## FeReN2 (P63/mmc)
a learned potential, on a structure that the potential relaxed and DFT didn't results
volume by a learned potential, on a structure that it relaxed and DFT didn't: 9.52 Å³ per atom
formation energy by a learned potential, on a structure that it relaxed and DFT didn't: 0.124 eV per atom
energy above rivals by a learned potential, on a structure that it relaxed and DFT didn't: 155 meV per atom